Computed values

Within DFT (r2SCAN), ScAlN2 [P3m1] is found to have a calculated bandgap energy of 3.61 eV.

Within DFT-LDA, Ni3Sn2Bi2 [C2/m] (-0.75% biaxial strain in the (001) plane) is found to have a calculated bandgap energy of 0.00 eV.